First-principles data

harmonic transition-state theory on r2SCAN+rVV10//rev-vdW-DF2 run on the reaction HCO* → CO* + H* on Rh(100) (remark: the same calculation in rev-vdW-DF2 missed its lab check on barriers) finished: log10 of the forward rate constant in s⁻¹ (200 °C) = 9.8, log10 of the forward rate constant in s⁻¹ (300 °C) = 10.5, log10 of the forward rate constant in s⁻¹ (400 °C) = 11.0, log10 of the backward rate constant in s⁻¹ (300 °C, per site at unit coverages) = 2.5
rev-vdW-DF2 run on H abstraction from BH₃* forming BH₂* and H* on Ir(111) functionalized with 1.9 acac per nm², 1.61 nm² cell, acac: acetylacetonate (remark: this method missed its lab check on clean surfaces' barriers; the saddle is mainly another motion than the bond's breaking; the clean surface's cell may differ in width; the clean surface's value is doubtful; further bonds break past the saddle) finished: energy of the transition state less that on the clean surface, both relative to the gas = 0.15 eV